At the r2SCAN level, Al2La [No. 141] shows a volume of 26 Å³/atom.

According to r2SCAN, BPd6Y2 [No. 225] has a volume of 16 Å³/atom.